## Mg3TaPt4 (space group P4/mmm, #123)
DFT-r2SCAN results
optical reflectivity R at 450 nm: 57 %
optical reflectivity R at 550 nm: 60 %
optical reflectivity R at 633 nm: 66 %
optical reflectivity R at 650 nm: 67 %

## Mg5Ag2Ga2 (space group C2/m, #12)
DFT-r2SCAN results
optical reflectivity R at 450 nm: 76 %
optical reflectivity R at 550 nm: 73 %
optical reflectivity R at 633 nm: 68 %
optical reflectivity R at 650 nm: 68 %

## BaPdGe3 (space group I4mm, #107)
DFT-r2SCAN results
optical reflectivity R at 450 nm: 53 %
optical reflectivity R at 550 nm: 50 %
optical reflectivity R at 633 nm: 49 %
optical reflectivity R at 650 nm: 49 %

## VNi12Sn3 (space group P4/mmm, #123)
DFT-r2SCAN results
optical reflectivity R at 450 nm: 57 %
optical reflectivity R at 550 nm: 66 %
optical reflectivity R at 633 nm: 67 %
optical reflectivity R at 650 nm: 68 %